Computed values

## wurtzite aluminum nitride, pair made of sulfur incorporated on the nitrogen sublattice and zirconium incorporated on the aluminum sublattice, charge +1, spin 1/2, about Cs symmetry, nucleus: N with 3 Al at 1.85 to 1.87 Å and 1 Zr at 2.13 Å, 2.13 Å from the atom with the most spin
DD-PBE0 on HSE06 geometries results
isotropic ¹⁴N hfcc: -0.86 MHz
dipolar hyperfine coupling T of ¹⁴N (A∥ = A_iso + 2T): 2.26 MHz
CQ(¹⁴N): -0.66 MHz
Voronoi spin population of the atom: 0.055 electrons